Computed values

According to r2SCAN, Ga2Al2Se3S3 (Cm) (remark: doubtful: it includes the strain energy of another functional's geometry) has a GaAlS3–GaAlSe3 mixing energy (Cm endmembers as reference) of 10.29 meV atom⁻¹.